DFT results

crystal  case  functional  remark  result
bare Si(100), with buckled dimers (p(2×2))  reaction SiH3Me → SiH2Me* + H* (SiH3Me = methylsilane), 1.18 nm² cell  HSE06-D3(BJ)//r²SCAN+rVV10  not checked against measurements  reaction energy before product desorption, relative to the separated reactants -2.43 eV
isolated neutral Nb–In atom pair  putative electronic ground state  scalar-relativistic r²SCAN  -  E_HOMO at R = 1.4 Å -3.89 eV; E_HOMO at R = 1.5 Å -3.86 eV; E_HOMO at R = 1.6 Å -4.08 eV; E_HOMO at R = 1.8 Å -4.20 eV; E_HOMO at R = 2 Å -4.07 eV; E_HOMO at R = 2.2 Å -3.83 eV